formula & case & theory & remark & result \\
\hline
F-doped amorphous In-Zn-O (one F_O, In:Zn = 1:3) & O site originally coordinated by three Zn (1.97, 1.99, 2.06 Å) and one In (2.22 Å), E$_{F}$ at the CBM, referenced to ½F$_{2}$ and ½O$_{2}$ & DFT-r2SCAN & a learned potential made the glass; not checked against measurements; one site in one model & charged-state formation energy (q = +1) -1.20 eV \\
NiCl adsorbed on Si-terminated NiSi2(111) & - & RPBE//rev-vdW-DF2 & the same calculation in rev-vdW-DF2 missed its lab check & E$_{form}$ (ref. Ni(s), HCl(g), H$_{2}$(g)) -1.15 eV \\
N occupying the oxygen site in underdense a-InGaZnO$_{4}$ (ρ = 4.75 g cm⁻³) & mean over sites, E$_{F}$ = E$_{c}$, versus ½N$_{2}$ and ½O$_{2}$ & HSE06 (relaxed in HSE06) & a learned potential made the glass; not checked against measurements, and a related check on crystals missed & charged-state formation energy (q = +1) 5.84 eV; charged-state formation energy (q = 0) 4.61 eV; charged-state formation energy (q = -1) 3.85 eV \\
Cl interstitial in 2:3:1 (In:Ga:Zn) amorphous In-Ga-Zn oxide & three-coordinate chloride site when q = -1, r(In–Cl) = 2.48, 2.70 and 2.76 Å, E$_{C}$ − E$_{F}$ = 0, ½Cl$_{2}$ reference state & DFT-HSE06 & a learned potential made the glass; not checked against measurements; one site in one model & charged-state formation energy (q = -1) -0.62 eV \\
[Al(CH$_{3}$CH(CH$_{2}$)CH$_{3}$)3Cl] adsorbed on the Al$_{3}$Sc(111) slab with both Al and Sc in its terminating layer & - & optB88-vdW//rev-vdW-DF2 & the same calculation in rev-vdW-DF2 missed its lab check & formation energy w.r.t. Al(s) + CH$_{4}$(g) + HCl(g) + H$_{2}$(g) 4.38 eV \\
O vacancy near the interface of a SiO$_{2}$ layer on the polar faces of GaN & 0.7 Å into the amorphous SiO2 from interface 1, the Ga face, (0001), of GaN against SiO2, at a site bonded to 2 Ga + 1 Si, Fermi level at the VBM of GaN, against O2 molecules & HISS & one site in one model; not checked against measurements & ΔH$_{f}$ (q = +2) 0.47 eV; ΔH$_{f}$ (q = +1) 2.98 eV; ΔH$_{f}$ (q = 0) 4.93 eV; ΔH$_{f}$ (q = -1) 8.80 eV \\
Cl_O in amorphous In-Ga-Zn-O (In:Ga:Zn = 2:1:2) & original O coordination: 1 Ga at 1.94 Å, 2 Zn at 1.98 and 1.99 Å, 1 In at 2.22 Å, electron chemical potential at the CBM, referred to half a molecule each of Cl$_{2}$ and O$_{2}$ & HISS & a learned potential made the glass; not checked against measurements; one site in one model & charged-state formation energy (q = +1) 2.54 eV \\
SiH$_{3}$ on the (0001) surface of ruthenium & - & r²SCAN+rVV10//rev-vdW-DF2 & the same calculation in rev-vdW-DF2 missed its lab check & formation energy w.r.t. SiH$_{4}$(g) + H$_{2}$(g) -2.98 eV \\
O-precovered Rh(111) (7.9 O per nm²) with adsorbed OH & lateral cell area: 1.01 nm² & RPBE//rev-vdW-DF2 & the same calculation in rev-vdW-DF2 missed its lab check on clean surfaces; the layer rearranges into a higher form than its reference, and a lower one may exist; the search may have missed a lower arrangement of the layer & formation energy w.r.t. H$_{2}$O(g) + H$_{2}$(g) 1.28 eV; change in adsorbate binding energy from the clean surface (positive = weakened, negative = strengthened) 0.75 eV \\
N on O's site in amorphous In-Ga oxide (In:Ga = 1:5) & at an O site originally bonded to Ga at 1.89 Å, Ga at 1.93 Å, Ga at 2.06 Å, Ga at 2.28 Å, Fermi level at the conduction band minimum, against ½N2 and ½O2 & DD-PBE0 & a learned potential made the glass; not checked against measurements, and a related check on crystals missed; one site in one model & charged-state formation energy (q = -1) 3.22 eV \\
BHOC(CH$_{3}$)(CHC(CH$_{3}$)(O)) adsorbed on the Mo(321) surface & - & RPBE//rev-vdW-DF2 & the same calculation in rev-vdW-DF2 missed its lab check & E$_{f}$ (vs. BH$_{3}$(g), H$_{2}$O(g), CH$_{4}$(g), H$_{2}$(g)) 2.82 eV \\
Mo/N-terminated β-Mo$_{2}$N(001) with adsorbed Mo(NH$_{2}$)F$_{5}$ & - & optB88-vdW//rev-vdW-DF2 & the same calculation in rev-vdW-DF2 missed its lab check & formation energy w.r.t. Mo(s) + HF(g) + NH$_{3}$(g) + H$_{2}$(g) -6.00 eV \\
Hf(NH)Cl$_{4}$ adsorbed on the Hf/N-terminated HfN(100) surface & - & RPBE//rev-vdW-DF2 & the same calculation in rev-vdW-DF2 missed its lab check; the program warned about an electronic state & formation energy w.r.t. Hf(s) + HCl(g) + NH$_{3}$(g) + H$_{2}$(g) -9.20 eV \\
SiCl$_{2}$I bound to the silicon-terminated (10$\bar{1}$1) face of hexagonal-phase MoSi$_{2}$ & - & rev-vdW-DF2 & this method missed its lab check; the surface itself rearranges; some starts fell apart, so it may be short-lived & E$_{f}$ (vs. HCl(g), SiH$_{4}$(g), HI(g), H$_{2}$(g)) -3.33 eV \\
N_O in amorphous In-Ga-Zn-O (In:Ga:Zn = 1:3:2) & original O coordination: 1 Ga at 1.85 Å, 2 In at 2.06 and 2.12 Å, 1 Zn at 2.47 Å, electron chemical potential at the CBM, referred to half a molecule each of N$_{2}$ and O$_{2}$ & HISS & a learned potential made the glass; not checked against measurements, and a related check on crystals missed; a single hole may be bound too weakly; one site in one model & charged-state formation energy (q = 0) 4.72 eV \\
interstitial H near the interface of HfO$_{2}$/SiO$_{2}$ on Si(110) & 1.7 Å into the amorphous HfO2 from interface 3, the second interface of SiO2 with HfO2, bonded to 1 O at charge +1, bonded to 2 Hf at charge -1, Fermi level at the VBM of Si, against H2 molecules & HISS & one site in one model; not checked against measurements & ΔH$_{f}$ (q = +1) -1.43 eV; ΔH$_{f}$ (q = 0) 2.40 eV; ΔH$_{f}$ (q = -1) 1.96 eV \\
N on O's site in amorphous In-Ga-Zn oxide (In:Ga:Zn = 2:1:1) & at an O site originally bonded to In at 2.02 Å, In at 2.06 Å, In at 2.12 Å, Fermi level at the conduction band minimum, against ½N2 and ½O2 & DFT-HSE06 & a learned potential made the glass; not checked against measurements, and a related check on crystals missed; a single hole may be bound too weakly; one site in one model & charged-state formation energy (q = 0) 4.83 eV \\
CCHCH$_{2}$CH(O)CHC on the (110) surface of tungsten & - & RPBE//rev-vdW-DF2 & the same calculation in rev-vdW-DF2 missed its lab check & formation energy taking CH$_{4}$(g), H$_{2}$O(g) and H$_{2}$(g) as reference states 5.92 eV \\
cyclo[C(CHCH$_{2}$)CHCHCHCH] adsorbate on the Si-terminated IrSi(011) facet (axes b < a < c) & - & RPBE//rev-vdW-DF2 & the same calculation in rev-vdW-DF2 missed its lab check & formation energy w.r.t. CH$_{4}$(g) + H$_{2}$(g) 9.04 eV \\
interstitial O in non-crystalline In-Ga oxide of metal ratio In:Ga = 3:1 & mean over 6 sites with 4 In around the defect's anion, Fermi level at the conduction band minimum, against ½O2 & DFT-HSE06 & a learned potential made the glass; not checked against measurements, and a related check on crystals missed & charged-state formation energy (q = -2) -0.27 eV \\
Cl_O in amorphous In-Ga-Zn-O (In:Ga:Zn = 1:3:6) & ½Cl$_{2}$ and ½O$_{2}$ reservoirs, electron chemical potential at the CBM, O site with Ga/Zn/In bonds of 1.83/2.04/2.13 Å in the defect-free cell & HISS & a learned potential made the glass; not checked against measurements; one site in one model & charged-state formation energy (q = +1) 1.64 eV; charged-state formation energy (q = -1) 2.39 eV \\
Ir(211) with adsorbed cyclo-CH(O)CHCHCHCH & - & optB88-vdW//rev-vdW-DF2 & the same calculation in rev-vdW-DF2 missed its lab check & formation energy taking H$_{2}$O(g), CH$_{4}$(g) and H$_{2}$(g) as reference states 3.89 eV \\
near-interfacial H_i defect in an a-ZrO$_{2}$/a-SiO$_{2}$ stack & amorphous SiO$_{2}$ layer, 1.3 Å away from interface 1, bonded to 1 oxygen when the charge is +1 and to 1 silicon when it is -1, Fermi level at the top of the valence band of amorphous ZrO$_{2}$, with respect to H$_{2}$ molecules & DFT-r2SCAN & one site in one model; the H stays a proton, with its electrons on the stack's own atoms; not checked against measurements & ΔH$_{f}$ (q = 0) 1.92 eV \\
cyclo[CH(Si)CHCHCHCH]/CoSi$_{2}$(111) adsorption system (Si-terminated surface) & - & RPBE//rev-vdW-DF2 & the same calculation in rev-vdW-DF2 missed its lab check & formation energy taking SiH$_{4}$(g), CH$_{4}$(g) and H$_{2}$(g) as reference states 6.17 eV \\
Al(C2H5)2Cp adsorbed on Al/Rh-terminated RhAl(110) & - & RPBE//rev-vdW-DF2 & the same calculation in rev-vdW-DF2 missed its lab check & formation energy (against Al(C2H5)2Cp(g)) -0.46 eV; E$_{form}$ (ref. Al(s), CH$_{4}$(g), H$_{2}$(g)) 9.28 eV \\
AlHI adsorbate on Al$_{3}$Ti(110), Al-terminated & - & rev-vdW-DF2 & this method missed its lab check & ΔE$_{f}$ vs. Al(s) and HI(g) -1.91 eV \\
Si(CH$_{3}$)$_{3}$ on the Al-terminated (001) surface of θ-phase CuAl$_{2}$ & - & rev-vdW-DF2 & this method missed its lab check & formation energy taking CH$_{4}$(g), SiH$_{4}$(g) and H$_{2}$(g) as reference states 0.27 eV \\
O interstitial in 5:1:3 (In:Ga:Zn) amorphous In-Ga-Zn oxide & at a site where it rests at charge 0 as a peroxide ion, with O bonded to Ga at 2.03 Å, Zn at 2.14 Å, In at 2.37 Å, and O bonded to Zn at 2.13 Å, Zn at 2.21 Å, In at 2.31 Å, Fermi level at the conduction band minimum, against ½O2 & DD-PBE0 & a learned potential made the glass; not checked against measurements, and a related check on crystals missed; a single hole may be bound too weakly; one site in one model & charged-state formation energy (q = -1) -0.02 eV \\
Ta(HCl)(NH)Cl3 adsorbed on N-terminated ε-TaN(10-11) & - & RPBE//rev-vdW-DF2 & the same calculation in rev-vdW-DF2 missed its lab check; some starts fell apart, so it may be short-lived & formation energy w.r.t. Ta(s) + HCl(g) + NH$_{3}$(g) + H$_{2}$(g) -4.85 eV \\
B adatom on Al-terminated RuAl(100) & - & optB88-vdW//rev-vdW-DF2 & the same calculation in rev-vdW-DF2 missed its lab check & formation energy w.r.t. BH$_{3}$(g) + H$_{2}$(g) 0.77 eV \\
an interstitial N2 molecule in amorphous In-Ga-Zn oxide (In:Ga:Zn = 3:2:1) & at a site beside a void where it rests at charge 0 as an N2 molecule, with N bonded to no metal, and N bonded to no metal, Fermi level at the conduction band minimum, against N2 gas & DFT-HSE06 & a learned potential made the glass; not checked against measurements; without dispersion; one site in one model & charged-state formation energy (q = 0) 0.63 eV \\
Cl_O in amorphous In-Ga-Zn-O (In:Ga:Zn = 1:1:4) & E$_{F}$ = E$_{CBM}$, chemical potentials from ½Cl$_{2}$ and ½O$_{2}$, O site with bonds of 1.84 Å to Ga, 1.99 and 2.25 Å to Zn and 2.18 Å to In before substitution & DFT-r2SCAN & a learned potential made the glass; not checked against measurements; one site in one model & charged-state formation energy (q = +1) 1.72 eV \\